DFT results

| Compound | Symmetry | Case | Functional | Remark | Result |
|---|---|---|---|---|---|
| ferroelectric orthorhombic hafnia | - | Lu_Hf center, charge 0, spin 1/2, about C1 symmetry, nucleus: Hf with 7 O at 2.03 to 2.24 Å, 2.24 Å from the atom with the most spin | PBEsol on HSE06 geometries | a lower, rearranged state exists; the defect's images may have set the spin's place; the electron may be partly the host's own | net spin within the atom's Voronoi cell -0.003 electrons |
| cubic rhodium silicide | P213, #198 | freestanding nanowire (growth direction [100], diameter 1.69 nm), 82 atoms/cell, cell formula Rh41Si41 | PBEsol on rescaled r2SCAN geometries | not checked against measurements; partly reconstructed from the ideal cut | energy ΔE above the bulk crystalline phase (T = 0 K) 0.374 eV/atom; excess energy normalized by the nominal surface area at 0 K 1.98 J/m² |